DFT results

1. CsCl-type CaPd (#221), neutral missing Pd atom (v$_\text{Pd}$): r2SCAN formation energy of a vacancy of the most electronegative species 1.09 eV, vacancy-induced change in total magnetic moment 0.00 Bohr magnetons
2. Sr3Tl (Pm-3m): r2SCAN mean atomic volume 40.2 Å^3/atom
3. LiCuZrI$_{6}$ (#143): r2SCAN+D4 formation energy from the elements -0.93 eV per atom
4. ordered GeBr$_{0.5}$Cl$_{3.5}$ (#160): rev-vdW-DF2 volumetric mass density 2.57 g/cm3, energy above the lowest-energy combination of other phases 19 meV per atom